Computed values

At the HSE06@PBE level, a sheet of Bi2SSeTe [R3m] (1 layer) shows a computed smallest valence-to-conduction band gap at the same k-point of 1.681 eV.